First-principles data

| Formula | Space group | Case | Method | Result | expt. |
|---|---|---|---|---|---|
| Ca2BiF | P4/nmm | (001) surface | r2SCAN+rVV10 | surface energy γ 0.58 J m⁻² | - |
| pseudowollastonite-type BaGeO3 | - | - | r2SCANh | calculated smallest direct band-gap energy Eg,dir 5.25 eV; theoretical density 4.71 g/cm3; energy relative to competing phases -34 meV/atom | BaGeO3 (hexagonal): density 4.73 g/cm³ |
| monoclinic ScAl7N8 | Cm | - | HSE06 hybrid DFT | theoretical density 3.31 g/cm3; energy relative to competing phases 84 meV/atom | - |
| cubic Hf4N | Pm-3m | - | r2SCAN meta-GGA | net magnetic moment μ 0.00 μB per atom | - |
| ZnBeSi2N4 | I-4 | temperature: 300, mass of: Zn, mass: 27.0 | Boltzmann equation in r2SCAN, with Zn's mass set to 27 | directionally averaged κL at room temperature from the r2SCAN phonon BTE with one element's mass altered 78.96 W/(m·K); largest principal value of the r2SCAN BTE lattice thermal conductivity tensor at room temperature with the mass of one element artificially altered 90.41 W/(m·K); smallest principal component of the lattice thermal conductivity tensor at room temperature from the Boltzmann transport equation with r²SCAN and a modified mass for one element 73.24 W/(m·K); ratio of maximum to minimum directional lattice thermal conductivity at room temperature from the Boltzmann transport equation with r2SCAN and an altered atomic mass for one element 1.23; direction-averaged κL at room temperature without isotope scattering (r2SCAN phonon BTE, modified atomic mass for one element) 82.56 W/(m·K); mean phonon Γ/ω at room temperature (r2SCAN BTE, atomic mass of one species altered) 0.34 % | - |
| rhombohedral Al2Ti5N3 | R-3m | - | r2SCAN meta-GGA | theoretical density 4.51 g/cm3; energy relative to competing phases 9 meV/atom; E_coh per atom 5.92 eV atom⁻¹; D(EF) 0.53 per eV per atom | - |
| tetragonal Mg2SnGeAs4 | I-4 | - | Boltzmann equation in r2SCAN+rVV10 | relative coherence contribution to the lattice thermal conductivity at room temperature (BTE, r2SCAN) 0.59 %; κph anisotropy ratio (max/min, 300 K, r2SCAN-BTE) 1.07; smallest eigenvalue of the κL tensor at room temperature (r2SCAN-BTE) 12.32 W/(m·K); mean ratio of phonon line width to phonon frequency at room temperature (DFT-BTE, r2SCAN) 0.72 %; isotropically averaged lattice contribution to the thermal conductivity at room temperature (vdW-corrected r2SCAN) 12.6 W/(m·K) | - |
| tetragonal Rb2MgSnTe4 | I-42m | - | r2SCAN+rVV10 | calculated bandgap energy 1.34 eV | - |